Task: estimate the transition-state theory on rev-vdW-DF2//r2SCAN+rVV10 result for the reaction [C6H5O]* + Ru(tmm)(CO)3 → [C6H5O]Ru(tmm)(CO)2* + CO (Ru(tmm)(CO)3 = tricarbonyl(trimethylenemethane)ruthenium) at a full inhibitor layer of phenol (bound by phenol → C6H5O* + ½ H2; 5.6 per nm²), less one molecule per cell, on clean (100) surface of TiN (1.78 nm² cell, gas at 10 Pa) (remark: not checked against measurements; from a constrained structure, not a true saddle; with estimated vibrations).
Answer: base-10 logarithm of the unimolecular rate constant from the adsorbed state in s⁻¹ at 250 °C -61.1

Task: estimate the transition-state theory on optB88-vdW//r2SCAN+rVV10 result for the reaction Ru(tmm)(CO)3 → Ru(tmm)(CO)2* + CO (Ru(tmm)(CO)3 = tricarbonyl(trimethylenemethane)ruthenium) at a full inhibitor layer of (dimethylamino)dimethyl(octyl)silane (bound by SiMe2(nOct)(NMe2) + H* → SiC10H23* + C2H7N; 2.8 per nm²) on amorphous SiO2 with 4.1 OH/nm² (1.45 nm² cell, gas at 10 Pa) (remark: not checked against measurements; from a constrained structure, not a true saddle; one patch of a glass that a learned potential made; the slab has a lower form; with estimated vibrations).
Answer: base-10 logarithm of the unimolecular rate constant from the adsorbed state in s⁻¹ at 250 °C -30.9

Task: estimate the transition-state theory on optB88-vdW//r2SCAN+rVV10 result for the reaction Ru(tmm)(CO)3 → Ru(tmm)(CO)2* + CO (Ru(tmm)(CO)3 = tricarbonyl(trimethylenemethane)ruthenium) at a full inhibitor layer of aniline (bound by aniline → C6H6N* + H*; 2.7 per nm²) on bare amorphous Al2O3 substrate (1.11 nm² cell, gas at 10 Pa) (remark: not checked against measurements; an unconfirmed saddle; one patch of a glass that a learned potential made; with estimated vibrations).
Answer: base-10 logarithm of the unimolecular rate constant from the adsorbed state in s⁻¹ at 250 °C -10.9

Q: What does transition-state theory on rev-vdW-DF2//r2SCAN+rVV10 give for the reaction OctSH → C8H17S* + H* (by S-H scission; OctSH = 1-octanethiol) on amorphous HfO2 with 6.7 OH per nm² (2.39 nm² cell, gas at 10 Pa) (remark: this method missed its lab check on sticking probabilities; one patch of a glass that a learned potential made; with estimated vibrations)?
A: The base-10 logarithm of the unimolecular rate constant from the adsorbed state in s⁻¹ at 250 °C is 9.3.

Task: estimate the transition-state theory on r2SCAN+rVV10 result for the reaction [C5H13O2Si]* + Ru(tmm)(CO)3 → [C5H13O2Si]Ru(tmm)(CO)2* + CO (Ru(tmm)(CO)3 = tricarbonyl(trimethylenemethane)ruthenium) at a full inhibitor layer of trimethoxy(propyl)silane (bound by Si(nPr)(OMe)3 → SiC5H13O2* + CH2O* + ½ H2; 2.0 per nm²) on bare Mo(110) (1.54 nm² cell, gas at 10 Pa) (remark: not checked against measurements; from a constrained structure, not a true saddle; with estimated vibrations).
Answer: base-10 logarithm of the unimolecular rate constant from the adsorbed state in s⁻¹ at 250 °C -7.9

Task: estimate the transition-state theory on HSE06-D3(BJ)//r2SCAN+rVV10 result for the reaction Ge-H* + MoOCl4 → Ge-(MoOCl4·H)* on Si0.5Ge0.5(100) with OH on each dimer's Si and H on its Ge, on alternate sides of the row (1.22 nm² cell, gas at 10 Pa) (remark: r2SCAN+rVV10 missed its lab check on sticking probabilities; an electron probably moves on adsorption; one random arrangement of the alloy; with estimated vibrations).
Answer: base-10 logarithm of the unimolecular rate constant from the adsorbed state in s⁻¹ at 250 °C -1.4

Q: What does transition-state theory on rev-vdW-DF2//r2SCAN+rVV10 give for the reaction [C4H9S]* + AlEt3 → Et* + [C4H9S]AlEt2 (AlEt3 = triethylaluminium) at a full inhibitor layer of butanethiol (bound by BuSH → C4H9S* + ½ H2; 6.1 per nm²) on clean (110) surface of tungsten (1.48 nm² cell, gas at 10 Pa) (remark: not checked against measurements; an inhibitor lifts off the surface, over an unknown barrier; from a constrained structure, not a true saddle; with estimated vibrations)?
A: The base-10 logarithm of the unimolecular rate constant from the adsorbed state in s⁻¹ at 250 °C is -31.9.

Task: estimate the transition-state theory on optB88-vdW//r2SCAN+rVV10 result for the reaction AlMe2(OiPr) → C5H12AlO* + H* (by C-H scission; AlMe2(OiPr) = isopropoxodimethylaluminium) at a full inhibitor layer of acetylacetone (enol) (bound by Hacac → C5H7O2* + ½ H2; 2.7 per nm²) on clean (111) surface of copper (1.48 nm² cell, gas at 10 Pa) (remark: not checked against measurements; the inhibitors move aside, over an unknown barrier; with estimated vibrations).
Answer: base-10 logarithm of the unimolecular rate constant from the adsorbed state in s⁻¹ at 250 °C -7.3

Q: What does transition-state theory on rev-vdW-DF2//r2SCAN+rVV10 give for the reaction Ru(EtCp)2 → Ru(EtCp)* + EtCp* (Ru(EtCp)2 = bis(ethylcyclopentadienyl)ruthenium) on clean (100) surface of TiC (1.21 nm² cell, gas at 10 Pa) (remark: this method missed its lab check on sticking probabilities; a structure isn't fully relaxed; crowded by its periodic images; with estimated vibrations)?
A: The base-10 logarithm of the unimolecular rate constant from the adsorbed state in s⁻¹ at 250 °C is -7.1.

Task: estimate the transition-state theory on rev-vdW-DF2//r2SCAN+rVV10 result for the reaction Ru(tmm)(CO)3 → C7H5O3Ru* + H* (by C-H scission; Ru(tmm)(CO)3 = tricarbonyl(trimethylenemethane)ruthenium) at a full inhibitor layer of (dimethylamino)dimethyl(octyl)silane (bound by SiMe2(nOct)(NMe2) → SiC12H28N* + ½ H2; 1.9 per nm²) on clean (0001) surface of ruthenium (1.57 nm² cell, gas at 10 Pa) (remark: not checked against measurements; an unconfirmed saddle; with estimated vibrations).
Answer: base-10 logarithm of the unimolecular rate constant from the adsorbed state in s⁻¹ at 250 °C 4.4

Task: estimate the transition-state theory on HSE06-D3(BJ)//r2SCAN+rVV10 result for the reaction Ru(chd)(CO)2* + H2 → Ru(chd)(CO)(H2)* + CO on β-Si3N4(0001) with 6.0 OH and 6.0 NH per nm², carrying the product of Ru(chd)(CO)3 → Ru(chd)(CO)2* + CO (1.50 nm² cell, gas at 10 Pa) (remark: not checked against measurements; the reference surface relaxed to a lower form; the slab has a lower form; with estimated vibrations).
Answer: base-10 logarithm of the unimolecular rate constant from the adsorbed state in s⁻¹ at 250 °C -4.6

Q: What does transition-state theory on optB88-vdW//r2SCAN+rVV10 give for the reaction Hf(NEtMe)4 → Hf(NEtMe)3* + NEtMe* (with further changes of bonds; Hf(NEtMe)4 = tetrakis(ethylmethylamido)hafnium) on bare NiSi(010) surface, indexed in Pnma with b as the shortest axis (2.26 nm² cell, gas at 10 Pa) (remark: r2SCAN+rVV10 missed its lab check on sticking probabilities; other bonds change too; the saddle may be that of another motion; the slab has a lower form; with estimated vibrations)?
A: The base-10 logarithm of the unimolecular rate constant from the adsorbed state in s⁻¹ at 250 °C is 1.5.